crystal	space group	system	functional	Ru isomer shift relative to Ru metal [mm/s]	Ru quadrupole coupling constant [mm/s]	principal EFG component Vzz at the Ru site [×10²¹ V/m²]	Ru-site field-gradient asymmetry parameter
RuMo2S4	P-1, no. 2	ruthenium-99 Mössbauer spectra	r2SCAN	-0.33	-0.26	-3.33	0.90
URu2Si2	I4/mmm, no. 139	ruthenium-99 Mössbauer spectra	r2SCAN	-0.24	0.18	2.37	0.00
Nb6Mo3Ru	P21/m, no. 11	ruthenium-99 Mössbauer spectra	r2SCAN	0.06	-0.09	-1.13	0.50
ScRuSi2	Pnma, no. 62	ruthenium-99 Mössbauer spectra	r2SCAN	-0.29	-0.31	-4.03	0.10